Computed values

* rhombohedral Au-Cu compound Au3Cu (space group R-3m), (10-10) face, 8.2 Å thick: GGA-PBEsol electronic DOS in a window of about ±0.2 eV centered on the Fermi energy 0.315 states/eV per atom
* hexagonal La-Ni-Bi compound LaNiBi (space group P6_3/mmc), Sb-on-Bi substitution, 1 in every 12 substituted: rMS-RPBEl electronic DOS in a window of about ±0.4 eV centered on the Fermi energy 0.554 states/eV per atom
* CaPt4Si2 (space group P42/mnm), Hf substituting for Ca, 1 in 4: AM05 electronic DOS in a window of about ±0.4 eV centered on the Fermi energy 0.429 states/eV per atom
* orthorhombic Ge1 Pt1 S1 (space group Pca2_1), (010) face, 11.8 Å thick: r²SCAN calculated E_g (direct) 1.137 eV
* tetragonal Ca-Pd-Sn compound CaPd4Sn2 (space group I4/mcm), Cd-on-Pd substitution, 1 in every 16 substituted: GAM (remark: doubtful: it includes the strain energy of another functional's geometry) substitutional energy 1.1 eV
* Ti4RhAg (space group P4/mmm): GGA-PBEsol elastic stiffness c33 174.8 GPa, elastic stiffness c44 89.42 GPa, polycrystalline Poisson's ratio ν (Hill average) 0.304, aggregate compressional wave velocity V_P 5.764 km/s, polycrystalline shear wave velocity 3.059 km/s, θ_D from the mean sound velocity 405.4 K
* triclinic At1 Cd4 Cl7 (space group P1): GGA-PBEsol cell volume per atom 34 Å^3/atom
* orthorhombic CaPtGe (calcium platinum germanide) (space group Imm2), (100) face, 10.8 Å thick: SCAN+rVV10 calculated E_g 0.0 eV
* CuAg3Sb4S8 (space group Pm): PET-MAD-S 1.6 (machine-learned potential) formation energy per atom -0.3 eV per atom
* triclinic Ti3Te (titanium telluride) (space group P1), Cl-on-Te substitution, 1 in every 8 substituted: r2SCAN+SOC (remark: doubtful: it includes the strain energy of another functional's geometry) substitutional energy 0.7 eV
* monoclinic As4 Sc5 Se1 (space group C2/m), Sb-on-As substitution (site 2 of 2), 1 in every 12 substituted: r2SCAN+SOC electronic DOS in a window of about ±0.4 eV centered on the Fermi energy 0.232 states/eV per atom
* monoclinic MnFe7B8 (manganese iron boride) (space group Cm): PET-OMat-S (machine-learned potential) formation energy per atom -0.4 eV per atom
* tetragonal ordered Ba0.5Sr0.5Te (space group P4/mmm), (110) face, 17.0 Å thick: LDA electron affinity (EA) 3.0 eV
* Ba2AuN (space group R3m), (11-20) surface, 4.0 Å film: r2SCAN+D4 specific surface energy 0.4 J m⁻²
* tetragonal Pd-Ni-Al compound Pd4NiAl5 (space group P4/mmm): SevenNet-0 (machine-learned potential) VRH shear modulus G 21.63 GPa, Hill Young's modulus E_H 61.95 GPa, elastic stiffness c11 155.7 GPa, elastic stiffness c12 144.9 GPa, elastic stiffness c13 151.7 GPa, elastic stiffness c33 179.5 GPa
* gamma-trititanium pentaoxide, F-on-O substitution (site 1 of 3), 1 in every 20 substituted: r²SCAN (remark: doubtful: the average over energy may be far from the value at the Fermi level itself, and can even change the other way) electronic DOS in a window of about ±0.4 eV centered on the Fermi energy 0.678 states/eV per atom
* tetragonal Mg-Ir-Zn compound Mg6IrZn (space group I4/mmm): r²SCAN unit-cell parameter a 4.525 angstrom, lattice parameter c 14.64 angstrom
* monoclinic Sc3Co2Si4 (scandium cobalt silicide) (space group C2/m), (010) face, 3.9 Å thick: HSE work function φ 3.2 eV
* tetragonal VIr: MS-B86bl electronic DOS in a window of about ±0.4 eV centered on the Fermi energy 1.025 states/eV per atom
* tetragonal PtAl4Ge (platinum aluminum germanide) (space group P4/mmm), (101) face, 3.4 Å thick: MS1 electronic DOS in a window of about ±0.2 eV centered on the Fermi energy 0.270 states/eV per atom
* BaAuZnGa2 (space group I-4m2), (100) surface, 9.2 Å film: N12 work function φ 3.2 eV
* orthorhombic Ta3B4 (tantalum boride) (space group Immm), In-on-Ta substitution (7-fold site), 6.67% In substitution: GGA-PBEsol electronic DOS in a window of about ±0.4 eV centered on the Fermi energy 0.246 states/eV per atom
* scheelite strontium tungsten oxide: mBEEF cell volume per atom 15 Å^3/atom
* NaNiO2 (space group Pmmn), (100) surface, 11.2 Å film: mBEEF calculated E_g 0.0 eV